Calculated properties

formula, space group, system, theory, remark, result, measured
VTaO5, No. 11, -, PBE+D3(BJ), -, E_form -2.50 eV atom⁻¹, -
thorium tetrachloride (ThCl4), No. 141, "(110) surface, slab thickness = 9.0 Å", PBEsol, -, surface energy σ 0.29 J/m^2, -
Bi5SbTe9, No. 8, "2D sheet, layer number N = 1", PBE+D3(BJ), -, E_form -0.12 eV atom⁻¹, -
NbTaLi16P8O, No. 146, "neutral Cu interstitial defect, 27-atom supercell, referenced to the pure elements", PBEsol, -, E_form 0.86 eV, -
Al2CS, No. 160, "(11-20) surface, slab thickness = 10.2 Å", PBE, -, E_vac − EF 4.02 eV, -
NiCo3Si8, No. 139, "neutral interstitial Co, 24-atom supercell, referenced to the pure elements", PBEsol, -, E_form -0.42 eV, -
211 MAX phase AlNb2C, -, -, PBEsol, -, cell volume per atom 14.3 Å³ per atom, -
Hf2CSi, No. 26, -, optB88-vdW, doubtful: it includes the strain energy of another functional's geometry, E_form -0.37 eV atom⁻¹, -
AlNa3P2, No. 72, -, PBE, -, calculated band gap 1.45 eV, -
ScLa3, No. 44, -, optB88-vdW, -, "near-Fermi-level density of states (DOS, window half-width ≈ 0.2 eV) 1.569 states/eV per atom; Fermi-surface average of vF 2.343 10⁵ m/s", -
zinc-blende CdS, F-43m, "(110) surface, 16.7 Å film", HSE06, -, IP 6.63 eV, "CdS (phase not stated): ionisation energy = 6.7 eV (single crystal, (110) face, 1x1 surface)"
cubic perovskite strontium titanate, -, "La substitutional on Sr, 1 of 8 replaced", PET-MAD-S 1.6 (machine-learned potential), -, substitution energy E_sub -1.14 eV, -
ZrSeF2, No. 123, "Ti substitutional on Zr, 1 of 8 replaced", PBE, -, calculated largest energy gap near the Fermi level 0.369 eV; calculated highest occupied to lowest unoccupied eigenvalue gap 0.369 eV, -
ferroelectric lithium tantalate, No. 161, "(11-20) surface, slab thickness = 5.1 Å", LDA, -, mean distance to the closest neighbouring atom 1.852 Å; slab thickness d between the centres of the outermost atoms 4.733 Å; shortest nearest-neighbor distance 1.799 Å, -
NiFe3Si2, No. 38, "(010) surface, slab thickness = 7.8 Å", PBEsol, -, mean distance to the closest neighbouring atom 2.331 Å; slab thickness d between the centres of the outermost atoms 6.158 Å; shortest nearest-neighbor distance 2.259 Å, -
Sn2CdHgBa4, No. 166, -, r2SCAN+rVV10, -, minimum optical phonon frequency ω_min at the Γ point (imaginary modes negative) 32.99 1/cm, -
TiInF4, No. 215, "(110) surface, slab thickness = 7.3 Å", PBE, -, total magnetic moment per atom 0.17 Bohr magnetons per atom, -
MgHg2STe2, No. 44, "(100) surface, slab thickness = 8.9 Å", PBEsol, -, mean distance to the closest neighbouring atom 2.615 Å; slab thickness d between the centres of the outermost atoms 7.266 Å; shortest nearest-neighbor distance 2.387 Å, -
GaIn2AlO6, No. 146, -, PBE, doubtful, hole eff. mass (directional harmonic avg.) 1.654 m0, -
Sn2S3Te, No. 156, "neutral Sn vacancy (next to 3 S and 3 Te), 24-atom supercell, referenced to the pure elements", r2SCAN+rVV10, doubtful: it includes the strain energy of another functional's geometry, E_form 1.24 eV, -
diaspore (HAlO2), No. 62, "(110) surface, slab thickness = 6.9 Å", HSE06, -, E_vac − E_CBM 2.37 eV, -
Zr3Nb2Ga3, P63/mcm, "Cd substituting for Ga, 1 in 12", r2SCAN+rVV10, -, "near-Fermi-level density of states (DOS, window half-width ≈ 0.4 eV) 0.625 states/eV per atom", -
Pb6Sn2Se3Te5, Amm2, -, HSE06, "doubtful: the step to a band edge, which was taken from another method's bands, may not hold here", calculated band gap 0.00 eV, -
NiAs-type scandium monotelluride, -, "(10-10) surface, slab thickness = 14.0 Å", PBE, -, E_vac − EF 3.70 eV, -